According to HSE, monoclinic (P21/c) HfO2 with Al on 12.5% and Si on 6.25% of cation sites and compensating vacancies on 3.12% of O sites (zero external stress, random alloy modelled by one Hf26Al4Si2O62 SQS) (remark: not checked against measurements) has a theoretical electronic band gap (counting any defect levels) of 5.8 eV.

At the BEEF-vdW on rescaled rev-vdW-DF2 geometries level, O ingress at the Al-terminated (100) face of RuAl (O coverage 1.4 × 10¹⁴ cm⁻², on-surface → subsurface (to 2.15 Å depth), lowest-energy site for each) (remark: not checked against measurements) shows an effective barrier for the overall process, ZPE not included of 4.17 eV.

At the LDA level, a parallel-stacked BN bilayer with the top-layer anions directly above the bottom-layer cations (biaxial strain ε = +2%, site order: bottom to top, uppercase = anion) (remark: not checked against measurements) shows a theoretical electronic band gap of 4.2 eV.

According to RPBE, atomic Cl adsorbed on bare C54-TiSi2(001) (0.64/nm² coverage) (remark: the clean slab may have lower forms; the thin slab distorts; the surface is metastable, as it has a lower form; a bond of the surface opens) has a shortest Cl(adsorbate)-Ti(surface) bond length of 2.50 Å.

According to r2SCAN-D4//PBE0-D3(BJ), the gas-phase reaction InCl2(NCO) → InCl2 + NCO (remark: not checked against measurements) has a ΔH_diss(298 K) of the bond of 323.0 kJ mol⁻¹.

According to PBE0-D3(BJ), the gas-phase reaction SiCl3CH3 → SiCl2CH2 + HCl has a ν‡ (magnitude of the imaginary frequency) of 555 1/cm, a transition-state C–H bond length for the bond being broken of 1.656 Å, a transition-state Si–Cl bond length for the bond being broken of 2.949 Å and a Cl–H distance in the transition state, forming bond of 1.449 Å.

According to r2SCAN on r2SCAN+rVV10 geometries, a surface O atom (bonded to Si, and to In of the adsorbate; 0.3 Å below the adsorbate-free surface's top heavy atom) beside the adsorbed product of the step O-InMe2* + O3 → O-InMe(OOOMe)* (earlier: InMe3 binds at O-H and loses Me as CH4) on α-cristobalite SiO2(101) with 4.9 single silanols per nm² (coverage 0.61 per nm²) (remark: the product may have lower forms) has a Bader charge on O in the ground state of -1.49 e and a q_Bader(O) with the core hole (hole charge included) of -0.84 e.

According to B3LYP-D4/C-PCM with 12 explicit outer waters, the singly charged C6H19N4 cation in the aqueous phase (singlet, protonated at amine N; ligand, in any protonation state: triethylenetetramine) has a mean number of solute–H···OH₂ hydrogen bonds to the outer waters of 2 and a mean number of hydrogen bonds donated to the solute by outer-shell water molecules of 2.

According to PBEsol with a finer k-mesh on r2SCAN+rVV10 geometries, a CoSi2(001)/t-ZrO2(100)/CoSi2(001) capacitor (P42/nmc film, Si-terminated electrodes) under short-circuit boundary conditions (8 cation planes thick, clamped to the polar phase's lattice, pseudocubic indices, fourfold axis in the plane along the polar phase's long axis, fluorite-type CoSi2 strained to fit the film, abrupt single-domain model) (remark: the same calculation in HSE06 missed its lab check; the film's middle turned polar) has an n-type Schottky barrier height ΦBn (mean of the two interfaces) of 1.25 eV and a hole Schottky barrier φp (top and bottom interface average) of 2.58 eV.

According to r²SCAN, a Ga atom (bonded to 4 O; to 5 O without the defect; 2.98 Å from the defect) at interstitial H (charge -1; as a hydroxyl; nearest metals Zn at 2.5 Å, In at 2.8 Å, In at 2.8 Å, Ga at 3.0 Å and Ga at 3.1 Å) in amorphous phase of In-Ga-Zn-O with 4:1:1 cation stoichiometry (remark: such values missed their lab check; a learned potential made the glass; it may ionize in a larger cell; metals trap two of the electrons, and in HSE06 such forms are almost never as stable as charge +1) has a C_Q(⁷¹Ga) of 22.0 MHz and a quadrupole asymmetry parameter η of 0.35.

At the r2SCAN+rVV10 level, Si2Cl6 adsorbed on Ru(0001), with a quarter layer of O in hcp hollows (2×2) (coverage 0.99 per nm², intact) (remark: at best metastable, as a reacted form is lower in r2SCAN+rVV10) shows a distortion energy of the surface on adsorption of 0.51 eV, a deformation energy of the adsorbate of 3.93 eV, an interaction energy of the deformed adsorbate and surface of -6.38 eV and a nonlocal dispersion contribution to the adsorption energy of -1.01 eV.

According to rev-vdW-DF2//PBE0-D3(BJ), the gas-phase reaction CH3CH2CHCH2 → CH3CHCHCH2 + H (remark: not checked against measurements) has an enthalpy change for the reaction at 298 K of 339.3 kJ mol⁻¹.

According to HSE, the point defect Co(i) in 2H-MoS2 has a distance between Co and its nearest neighbor S in the +1 charge state of 2.15 Å, a distance between Co and its nearest neighbor S in the 0 charge state of 2.13 Å and a distance between Co and its nearest neighbor S in the -1 charge state of 2.09 Å.

According to rev-vdW-DF2, anti-CdI2-type Ti2O (space group P-3m1, No. 164) has a volume per atom of 12 Å³/atom.

According to HSE06 (partly with r2SCAN force constants) + T-matrix, the point defect As(N) in wurtzite AlN (uncharged) (remark: not checked against measurements) has a phonon frequency at the scattering resonance of 4.0 THz.

According to r²SCAN, the point defect Hg(Zr) in monoclinic ZrO2 (M_tot = 0 μ_B at q = 0, M_tot = 1 μ_B at q = -1, metastable state at q = -1) (remark: one charge is never the lowest (negative U); from an extrapolated curve; such values missed their lab check) has a relaxation energy in charge state 0, from the equilibrium geometry of charge state -1 of 0.82 eV.

At the r2SCAN with a full core hole level, an O atom (neighbours Ga at 1.89 Å (which has 4 O), Ga at 2.04 Å (5 O), Zn at 2.08 Å (4 O), Zn at 2.16 Å (4 O); 3.71 Å from the defect) at an O vacancy (charge +2; the missing O was bonded to 1 Ga and 2 Zn; nearest metals Zn at 2.3 Å, Zn at 3.0 Å, Ga at 3.4 Å, Zn at 3.5 Å and Ga at 3.6 Å) in amorphous-phase InGaZnO4 (broadening width 1 eV, energies corrected to reproduce the experimental peak in ZnO) (remark: not checked against measurements; a learned potential made the glass; includes a lasting rearrangement of the glass) shows an O K-edge XAS peak cross-section (1st of 3 peaks) of 1.43 Mb, an O K-edge XAS intensity at the top of peak 2 of 3 (as a cross section) of 0.79 Mb and a σ_abs at the 3rd of 3 O K-edge peaks of 0.63 Mb.

According to optB88-vdW//rev-vdW-DF2 in VASP, C40 NbSi2 has a formation energy of -0.4 eV/atom. Measurements on NbSi2 (P6422) find a formation enthalpy of -138.1 kJ/mol (hexagonal, 298 K).

At the r2SCAN + Landauer transport level, Ta at the Σ11 (113)[1-10] symmetric tilt grain boundary in fcc Rh (Rh-site substitution, solute areal density 2.78 nm⁻²) (remark: this method missed its lab check on pure metals' clean boundaries; the solute hardly binds there; the solute's site lies off the boundary plane; may not be converged) shows an additional specific resistance due to the solute of 0.11 fΩ m², a specific resistance of 0.304 fΩ m², an average reflection probability R of 41.8 % and a Landauer–Büttiker conductance per unit area of 1.375 ×10¹⁵ S/m².

According to r2SCAN-D4//PBE0-D3(BJ), the gas-phase reaction In(NiPr2)3 → InH(NiPr2)2 + iPrN=CMe2 (remark: not checked against measurements) has a HTS − H_reactants at 298 K, single step of 114.0 kJ mol⁻¹.

According to HSE06 ΔSCF, a Ga atom (bonded to 5 O at 1.89 to 2.04 Å; 2.2 Å into the β-Ga2O3 from the interface) in a stack of amorphous SiO2 on the (010) surface of β-Ga2O3 (remark: atoms' shifts narrowly missed their lab check; one small model of the interface) has a Ga 2p photoemission peak shift on the binding-energy scale, measured from the mean position inside the β-Ga2O3 of 0.50 eV.

At the r2SCAN+rVV10 level, Si(110), with one H on each top Si atom, after replacing 9.6 H per nm² by F (1.25 nm² cell) (remark: this method missed its lab check on level shifts) shows a vacuum level shift relative to the unmodified surface, referenced to the electrostatic potential deep in the slab of 1.73 eV.

According to HSE, AuCd-type PtMo (structure optimized with r2SCAN, axes chosen so that c > a > b) has a ballistic conductance per unit area across the (001) plane of 0.366 ×10¹⁵ S/m², a ballistic conductance per unit area across the (100) plane of 0.677 ×10¹⁵ S/m², a ballistic conductance per unit area across the (010) plane of 0.777 ×10¹⁵ S/m², a ballistic conductance per unit area across the (110) plane of 0.825 ×10¹⁵ S/m², a ballistic conductance per unit area across the (101) plane of 0.576 ×10¹⁵ S/m² and a ballistic conductance per unit area across the (011) plane of 0.728 ×10¹⁵ S/m².

According to r2SCAN ΔSCF on r2SCAN+rVV10 geometries, an I atom (bonded to 3 Cu of the surface) of reacted SiH2I2 (split into H2ISi (on Cu) and I (on Cu)) on clean (111) surface of copper (adsorption density 1.14 nm⁻²) (remark: its lab check passed, but had no case like this; other products may be lower) has an I 3d5/2 BE (vs. EF, one-point calibration to experiment) of 619.39 eV.

At the r2SCAN+rVV10 level, the Wulff shape of polar orthorhombic (Pca21) HfO2 (polar axis c, with water at a chemical potential of -1.0 eV from a free molecule's energy at 0 K, built from the faces (001), (010), (011), (100), (101), (110), (111)) (remark: not checked against measurements) shows an area share of the (111) faces of 26 %, an area share of the (100) faces of 5 %, an area share of the (010) faces of 9 %, an area share of the (001) faces of 16 %, an area share of the (110) faces of 31 % and an area share of the (011) faces of 7 %.

According to HSE06 at r2SCAN's lattice, the point defect N(i) in beta-Si3N4 (q = +1, point group C1) (remark: the structure may be metastable in r2SCAN) has a N–N bond length at the defect of 1.224 Å.

At the r2SCAN+rVV10//rev-vdW-DF2 level, the reaction HfI2* → HfI* + I* on Si-terminated HfSi(210) (axes b < c < a) (remark: the same calculation in rev-vdW-DF2 missed its lab check; the top lies below the separated reactants or products) shows an activation barrier relative to the adsorbed reactant of 1.07 eV.

At the PBEsol on HSE06 geometries level, the point defect N(i) in diamond (C) (charge 0, spin 1/2, about C2v symmetry, nucleus: C with 4 C at 1.52 to 1.55 Å, 2.47 Å from the atom with the most spin, mean of 2 alike) shows a carbon-13 contact hyperfine coupling of 12.9 MHz, a dipolar part of the ¹³C hyperfine interaction, (A∥ − A_iso)/2 of 1.07 MHz and a net spin within the atom's Voronoi cell of 0.003 electrons.

According to ωB97M-V/C-PCM//B3LYP-D4, the wet-etch step in which aqueous H3PO4 breaks the Ge-O bond of GeH(GeH3)2-OH (a cluster representing germanium) (associative attack at 1 molar etchant, with 3 more water molecules included explicitly) (remark: this method missed its lab check; the change with temperature is unreliable; rough, as its top isn't a saddle) has a log10 of the Eyring rate constant per bond (s⁻¹) at 80 °C and 1 M etchant of 1.7 and a log10 of the Eyring rate constant per bond (s⁻¹) at 160 °C and 1 M etchant of 2.1.

At the LDA level, monoclinic (P21/c) Hf0.5Zr0.5O2 with Eu on 6.25% of the cation sites and compensating vacancies on 1.56% of the O sites (stress-free, one quasi-random Hf15Zr15Eu2O63 cell) (remark: not checked against measurements) shows a shortest lattice parameter of the pseudocubic cell of 5.095 Å, an intermediate pseudocubic lattice parameter of 5.181 Å and a largest of the three pseudocubic cell lengths of 5.248 Å.

According to r²SCAN, Ru on V's site in V2N (space group P-31m) (rich limits set by the pure elements or spontaneous vacancies, ignoring other compounds) (remark: not checked against measurements) has a defect formation energy of dissolved Ru, V-rich chemical potentials, bulk Ru reference of 2.11 eV and a defect formation energy of dissolved Ru, N-rich chemical potentials, bulk Ru reference of 0.47 eV.

At the optB86b-vdW on r2SCAN geometries level, Ti5Si3 (space group P6_3/mcm, No. 193) shows a formation energy of -0.8 eV/atom. Measurements on it find a formation enthalpy of -580.3 kJ/mol (298 K).